First-principles data

rev-vdW-DF2 on r²SCAN+rVV10 geometries predicts that the reaction P-O + HF → P-F + H-O of one molecule with one P-O bond in Si32P4O74 model of phosphosilicate glass with one phosphorus atom per eight silicon atoms (site selected for a low-lying product state, P–O distance 1.59 Å, first shell of 4 O for the attacked P and 2 P for the leaving O, P–O–P = 132°) (remark: barely checked against measurements; the glass is a bond-switching model; other bonds change too; probably about 0.2 eV too low, to judge by coupled cluster on molecules; the highest of 2 saddles; the H passes by way of another atom; a higher saddle may lie on the way) has a transition state energy E_TS (referenced to the free gas and pristine glass) of 1.00 eV and a transition-state energy above the molecule's lowest state beside the bond of 1.65 eV. PBE0-D4//rev-vdW-DF2 gives solid Fe(C6H5O)(C5H5) (C6H5O has SMILES [O-]C=C1C=CC=C1) (molecular crystal, P212121, Z = 4 (primitive cell)) (remark: the same calculation in rev-vdW-DF2 missed its lab check on differences between like compounds) an electronic sublimation energy (no vibrational corrections) of 88.3 kJ mol⁻¹, a molar sublimation enthalpy Δ_subH_m(298 K) of 82.1 kJ mol⁻¹ and a D4 dispersion contribution to the static sublimation energy of 85.3 kJ mol⁻¹. r²SCAN gives S substituting for Ru at the metastable form of the coincidence interface of RuAl(110) with O-terminated α-quartz SiO2(0001) (one solute atom per 1.26 nm², matched at 10:6 surface cells, rotated by 0°, SiO2 strained by 1.1% and -1%) (remark: not checked against measurements; an idealized interface, with no sites tried inside the SiO2; the partner has distorted; the clean interface may be only metastable; a lower, rearranged form isn't counted; the host has moments that may be an artifact; the interface was relaxed in a higher electronic state) an E_seg at the most stable segregation site, relative to a substitutional site in bulk RuAl (negative if bound) of -4.26 eV. r²SCAN+rVV10 gives tetragonal (P42/nmc) ZrO2 with Al on 6.25% of the cation sites and compensating vacancies on 1.56% of the O sites, with the dopants filling adjacent cation planes in turn, normal to the polar phase's b axis (stress-free, Zr30Al2O63 cell) an effective coordination number of aluminum of 4.0, a mean bond distance of Al to its bonded neighbours of 1.809 Å, an effective coordination number of zirconium of 6.8, a mean bond distance of Zr to its bonded neighbours of 2.157 Å, an effective coordination number of oxygen of 3.2 and a mean bond distance of O to its bonded neighbours of 2.122 Å.